Calculated properties

Cu3Co9O16 (C222) by r²SCAN+U => mean electron mass 34.00 electron masses
K2BaPa2O7 (I4/mmm) by r2SCAN => mean electron mass 16.00 electron masses
Sr2TbPaO6 (P2_1/c) by r2SCAN => mean electron mass 32.00 electron masses
CaInBr3 (Cmcm) by r²SCAN+rVV10 => mean electron mass 0.52 electron masses